Calculated properties

the gas-phase dissociative ionization e⁻ + ZrOBr → ZrO + Br⁺ + 2 e⁻ by ωB97M-V//ωB97X-D3(BJ) (remark: not checked against measurements; a ground state's spin is unsure; spin-contaminated) => thermodynamic threshold energy at 0 K 15.80 eV